- neighbouring Fe_Mo + O_S defect pair in a free-standing 2H-MoS₂ monolayer: r2SCAN+rVV10 (remark: not checked against measurements) formation energy when neutral (from bcc Fe, O2 gas, bcc Mo and α-S) 2.15 eV
- interstitial Re inside the layer in free-standing monolayer 2H-WSe2: HSE (remark: the same atoms are lower as another defect; a hybrid suits the metal reservoir poorly; not checked against measurements) formation energy when neutral (from hcp Re) 5.98 eV